Crystal; Space group; Case; Method; Remark; Result; observed
rhombohedral Bi₂Se₃; R-3m; -; r2SCAN+D3(BJ); -; "lattice parameter a 4.143 Å; cell parameter along the c axis 29.30 Å"; a = 4.14 Å
YRh4B4; P42/nmc; Ga substituting for B, 1 in 16; r2SCAN; -; average DOS within approximately ±0.4 eV of the Fermi level 0.383 states/eV per atom; -
2H-TaS2; P63/mmc; Mo substituting for Ta, 1 in 8; HISS; doubtful: the cells may differ in a second way, such as a distortion that only some of them made, so their differences needn't come from the stated change; average DOS within approximately ±0.4 eV of the Fermi level 0.409 states/eV per atom; -
MgLaPd₂; R-3m; -; SevenNet-0 (machine-learned potential); -; cell volume per atom 22 Å3/atom; -